{"compound": "Y2Tc", "space_group": "I4/mcm, No. 140", "method": "PBE", "magnetic moment per atom [μB/atom]": 0.00}
{"compound": "SmNiBi2", "space_group": "I4/mmm, No. 139", "method": "r2SCAN", "remark": "4f moments left out", "magnetic moment per atom [μB/atom]": 0.00}
{"compound": "Si2O3Cl2", "space_group": "P321, No. 150", "method": "optB86b-vdW", "magnetic moment per atom [μB/atom]": 0.00}
{"compound": "Ru2TiSb", "space_group": "I4/mmm, No. 139", "method": "r2SCAN+rVV10", "magnetic moment per atom [μB/atom]": 0.24}
{"compound": "RbBi2Br7", "space_group": "P-1, No. 2", "method": "r2SCAN+rVV10", "magnetic moment per atom [μB/atom]": 0.00}
{"compound": "anorpiment (arsenic trisulfide)", "space_group": "P-1, No. 2", "method": "r2SCAN+rVV10", "magnetic moment per atom [μB/atom]": 0.00}
{"compound": "ThPt", "space_group": "Cmcm, No. 63", "method": "r2SCAN", "magnetic moment per atom [μB/atom]": 0.00}
{"compound": "KBICl3", "space_group": "P21", "method": "r2SCAN+rVV10", "magnetic moment per atom [μB/atom]": 0.00}
{"compound": "Hg2GeS4", "space_group": "I-4", "method": "r2SCAN+rVV10", "magnetic moment per atom [μB/atom]": 0.00}
{"compound": "SrTa2O6 (strontium metatantalate)", "space_group": "P4/mmm, No. 123", "method": "r2SCAN", "magnetic moment per atom [μB/atom]": 0.00}
{"compound": "WSI", "space_group": "F-43m, No. 216", "method": "HSE06+D3", "magnetic moment per atom [μB/atom]": 0.00}
{"compound": "Th2AuSb3", "space_group": "P-4m2, No. 115", "method": "PBE", "magnetic moment per atom [μB/atom]": 0.00}
{"compound": "BaPtP", "space_group": "P21/c, No. 14", "method": "r2SCAN", "magnetic moment per atom [μB/atom]": 0.00}
{"compound": "Cs4NaGdO4", "space_group": "I222, No. 23", "method": "r2SCAN", "remark": "the magnetic order is undecided", "magnetic moment per atom [μB/atom]": 0.70}
{"compound": "rock-salt RbF", "space_group": "Fm-3m", "method": "r2SCAN", "magnetic moment per atom [μB/atom]": 0.00}
{"compound": "PaOs3", "space_group": "Pm-3m, No. 221", "method": "PBE", "magnetic moment per atom [μB/atom]": 0.00}
{"compound": "NdIrGe3", "space_group": "I4mm, No. 107", "method": "r2SCAN", "remark": "4f moments left out", "magnetic moment per atom [μB/atom]": 0.00}
{"compound": "BeTe", "space_group": "F-43m", "method": "r2SCAN", "magnetic moment per atom [μB/atom]": 0.00}
{"compound": "RaPaF7", "space_group": "P21/m, No. 11", "method": "r2SCAN", "magnetic moment per atom [μB/atom]": 0.00}
{"compound": "SrSm2S2F4", "space_group": "C2/m", "method": "PBEsol", "remark": "4f moments left out", "magnetic moment per atom [μB/atom]": 0.00}
{"compound": "Tm2Mo2C3", "space_group": "C2/m, No. 12", "method": "r2SCAN", "remark": "4f moments left out", "magnetic moment per atom [μB/atom]": 0.00}
{"compound": "Ga11As9Te2", "space_group": "P3m1, No. 156", "method": "r2SCAN", "magnetic moment per atom [μB/atom]": 0.00}
{"compound": "Ba2Ca2SnSbF", "space_group": "Cmcm, No. 63", "method": "r2SCAN", "magnetic moment per atom [μB/atom]": 0.00}
{"compound": "Sc2Rh5B2Te", "space_group": "P4/mbm, No. 127", "method": "r2SCAN", "magnetic moment per atom [μB/atom]": 0.00}